| compound | case | functional | remark | A_iso(⁹³Nb) [MHz] |
|---|---|---|---|---|
| monoclinic ZrO2 | Nb_Zr-Sr_Zr associate, charge -2, spin 1/2, about C1 symmetry, nucleus: Nb with 7 O at 1.94 to 2.29 Å, part of the defect and with the most spin | PBEsol on HSE06 geometries | transition-metal guests' couplings missed their lab check; much of the isotropic part may be the PAW potential's error; the PAW potential put a test molecule's isotropic part far off; the orbital term is left out, and may be large | -135 |